DFT results

crystal	space group	theory	mean atomic volume [Å^3/atom]
monoclinic MoWS2Se2	Cm	PBE+D3(BJ)	19